First-principles data

SrMn4S8 (space group R-3m, No. 166) was studied in r2SCAN, where its 11 component of the elastic stiffness tensor in Voigt notation equals 82.2 GPa, its 12 component of the elastic stiffness tensor in Voigt notation equals 38.9 GPa, its 13 component of the elastic stiffness tensor in Voigt notation equals 16.7 GPa, its 33 component of the elastic stiffness tensor in Voigt notation equals 54.1 GPa, its 44 component of the elastic stiffness tensor in Voigt notation equals 12.8 GPa and its 14 component of the elastic stiffness tensor in Voigt notation equals 0.6 GPa.

Within HSE06, YbMo6S8 (space group R-3, No. 148) is found to have a largest magnitude of the magnetisation integrated over one Mo-centred atomic sphere of 0.17 μB.

FrCm(SeO4)2 (space group P-3, No. 147) was studied in r2SCAN, where its largest local spin moment inside an integration sphere equals 6.41 μB.

Within r2SCAN, Sc6Ag5Au (space group Cmmm, No. 65) is found to have a calculated bandgap of 0.0 eV.

Ba8IrPd3 (space group C222, No. 21) was studied in r2SCAN, where its worst-axis resistivity scaling figure of merit ρ_0 × λ equals 57.8 ×10⁻¹⁶ Ω m².

Cs4CaCd3Cl12 (space group Im-3m, No. 229) was studied in r²SCAN+rVV10, where its distance to the convex hull equals 0.0 meV per atom, its cohesive energy equals 3.32 eV per atom and its crystal density equals 3.82 g/cc.

CaCm(PO4)2 (space group P-1, No. 2) was studied in r2SCAN, where its average Bader charge of Ca equals 1.68 e, its mean net atomic charge of curium from Bader analysis equals 2.39 e, its average Bader charge of P equals 3.88 e and its average Bader charge of O equals -1.48 e.

GdGaO3 (space group R-3c, No. 167) was studied in r2SCAN, where its Gd 5d PDOS per atom integrated over occupied states equals 1.2, its occupied Gd 5d band center relative to the valence band maximum equals -2.36 eV, its Gd 4f PDOS per atom integrated over occupied states equals 7.1, its occupied Gd 4f band center relative to the valence band maximum equals -2.56 eV, its Ga 4s PDOS per atom integrated over occupied states equals 0.5 and its occupied Ga 4s band center relative to the valence band maximum equals -5.82 eV.

Ba7Al13 (space group P-3m1, No. 164) was studied in r2SCAN, where its dip position in the reflection spectrum equals 620 nm and its reflectance at the dip equals 53 %.

ScMg2Hf (space group P4mm, No. 99) was studied in r2SCAN, where its 11 component of the elastic stiffness tensor in Voigt notation equals 130 GPa, its 12 component of the elastic stiffness tensor in Voigt notation equals 10.2 GPa, its 13 component of the elastic stiffness tensor in Voigt notation equals 41.1 GPa, its 33 component of the elastic stiffness tensor in Voigt notation equals 82.2 GPa, its 44 component of the elastic stiffness tensor in Voigt notation equals 67.6 GPa and its 66 component of the elastic stiffness tensor in Voigt notation equals 24.8 GPa.

monoclinic Ba2BiSbO6 was studied in r²SCAN + SOC, where its spin-splitting energy ΔE (VB) equals 0.00 meV, its valence-band spin-splitting coefficient α equals 0.00 eV Å, its conduction band spin-splitting energy equals 0.00 meV and its spin-splitting coefficient α for conduction electrons equals 0.00 eV Å.

UTa3O10 (space group Fddd, No. 70) was studied in r²SCAN+U shifted to the HSE06 gap, where its real part of the refractive index for E ∥ a at 589 nm equals 2.09, its b-axis refractive index at 589 nm equals 2.08 and its real part of the refractive index for E ∥ c at 589 nm equals 2.20.

Within r2SCAN, K2(O2)Cl (space group I4/mmm, No. 139) is found to have an electron eff. mass (ab plane) of 10 m0 and an effective electron mass in the c direction of 6.6 m0.

Within r²SCAN+U, LuMnF7 (space group P2_1/m, No. 11) is found to have a Mn quadrupolar coupling constant C_Q (absolute value) of 19.1 MHz and a position of the highest-frequency peak in the manganese NQR spectrum of 5.71 MHz.

Within r2SCAN, Y2Pt (space group C2/m, No. 12) is found to have an E_f of -1.0 eV per atom.

SrBeNpN3 (space group P2_1/m, No. 11) was studied in r2SCAN, where its mean Bader basin volume V_Bader of Sr equals 17.8 Å³, its mean Bader basin volume V_Bader of Be equals 1.6 Å³, its mean Bader basin volume V_Bader of Np equals 16.7 Å³ and its mean Bader basin volume V_Bader of N equals 16.9 Å³.

Sr3CoNbO7 (space group Cm) was studied in r²SCAN+U, where its distance to the convex hull equals 48 meV per atom and its crystal density equals 5.36 g/cc.

Within r2SCAN, B4TeO8 (space group C2/c, No. 15) is found to have an atomic volume of 9 Å³/atom.

Within r²SCAN+rVV10, NaTl4Np3S8 (space group R-3m, No. 166) is found to have an abs(m_spin) on Np (SOC) of 3.03 μB and a total spin moment (SOC included) of 9.58 μB per formula unit.

NdPd2Ge (space group Pnma) was studied in r2SCAN (remark: metallic, and in good metals electrons carry most of the heat), where its ratio of bulk to shear moduli (K/G) equals 3.14, its P-wave velocity V_P equals 4.24 km s⁻¹, its S-wave velocity V_S equals 2.01 km s⁻¹, its mean sound velocity v_m equals 2.26 km s⁻¹, its Debye temperature equals 251 K and its minimum lattice thermal conductivity equals 0.64 W/mK.

Within r2SCAN, Sr2MnRh3Sb4 (space group P-4m2, No. 115) is found to have a mean Bader basin volume V_Bader of Sr of 19.1 Å³, a mean Bader basin volume V_Bader of Mn of 15.5 Å³, a mean Bader basin volume V_Bader of Rh of 22.8 Å³ and a mean Bader basin volume V_Bader of Sb of 26.2 Å³.

BaIrAl9 (space group P6_3/mmc, No. 194) was studied in r2SCAN, where its K_0 equals 80 GPa.

KGaUCl6 (space group P-31c, No. 163) was studied in r²SCAN+U, where its opposite-spin valence band edge below the VBM equals 0.53 eV and its opposite-spin CBM relative to the overall CBM equals 0.89 eV.

Within r2SCAN, Sc7NCl12 (space group R-3, No. 148) is found to have a magnetic moment of 0.0 μB/atom.